Simulation summary

FePd (C2/m) by DFT (PBE) → density ρ 9.697 g/cm³, avg. NN distance r_NN 2.554 Å, lattice constant a 9.143 Å, unit-cell parameter b 2.757 Å, c lattice constant 4.609 Å, conventional unit cell angle β 106.9 °